Simulation summary

| formula | space group | case | method | remark | result |
|---|---|---|---|---|---|
| Ca1 Ir1 Pt1 Si2 | P4/nmm, No. 129 | (100) face, 4.1 Å film | optB86b-vdW | doubtful | workfunction 4.25 eV |
| Be12 W1 | I4/mmm, No. 139 | neutral Be antisite on the W site, 52-atom cell | HISS+SOC | - | DOS near EF (about ±0.4 eV) 0.105 states/eV per atom |
| Zr2MoB6 | P6/mmm | - | DFT-r2SCAN | - | DOS near EF (about ±0.4 eV) 0.330 states/eV per atom |
| Se2 W3 | I4/mmm, No. 139 | - | optB88-vdW | - | calculated energy band gap 0.00 eV |